First-principles data

| compound | space group | case | functional | result |
|---|---|---|---|---|
| MAB phase Mn2AlB2 | Cmmm | (010) surface | r2SCAN | surface energy γ 1.9 J m⁻² |
| YLuSrO4 | No. 174 | - | r2SCAN | calculated smallest direct band-gap energy E_g,dir 3.37 eV |
| PdNiO3 | No. 65 | double counting: fixed, bands: r2scan, kelvin: 600 | r2SCAN+DMFT at 600 K with a fixed double counting, paramagnetic | DMFT gap in the paramagnetic phase 0.0 eV; largest PM-state long-lived site magnetic moment along one axis calculated with DMFT 0.59 μ_B; highest DMFT-calculated instantaneous local moment along the quantization axis 1.27 μ_B |
| BiSb | Pnma | (100) surface | r2SCAN+D4 | surface energy γ 0.2 J m⁻² |
| Os2Ta | No. 141 | - | r2SCAN | bulk modulus K 330 GPa |
| Cu2FeGaTe4 | P-4m2 | - | r2SCAN+rVV10 | mass density 6.00 g/cc; decomposition energy (negative if stable) 46 meV atom⁻¹; cohesive energy 3.44 eV per atom |
| Mn3CrMoSc | No. 186 | double counting: fixed, bands: r2scan, kelvin: 600 | r2SCAN+DMFT at 600 K with a fixed double counting | minimum of the magnetic-ion character at the VBM and at the CBM (DMFT, 0 if gapless or if the gap is set by a wide band) 0.00 % |
| GaMgLaTe4 | No. 82 | - | diffusion Monte Carlo on cohesion (with LDA's fixed nodes) | diffusion Monte Carlo cohesive energy 3.78 eV per atom |
| Cr5Co11Ga8 | P-42m | double counting: fixed, kelvin: 600 | PBEsol+DMFT at 600 K with a fixed double counting, paramagnetic | DMFT gap in the paramagnetic phase 0.0 eV; long-time μ_loc (DMFT) 2.10 μ_B; instantaneous on-site magnetic moment m_inst (DMFT) 2.78 μ_B |
| W2Au3P6 | Pmn21 | no spin | r2SCAN+rVV10 | mass density 10.70 g/cc; cohesive energy 4.67 eV per atom; N(E_F) 0.22 per eV per atom |
| KPdSb2 | R3m | - | r2SCAN+rVV10 | modulus of elasticity in shear 9 GPa; Young's modulus of elasticity 25 GPa |
| HgGe2Bi2 | No. 12 | - | r2SCAN+rVV10 | enthalpy of formation 0.1 eV per atom |